Calculated properties

With SG4, we obtain for FrRbSe$_3$S in Cm (remark: doubtful: the cell and its end members may not have kept one structure) an energy of mixing from FrRbSe4 and FrRbS4 in the C2/m structure of 12.74 meV/atom.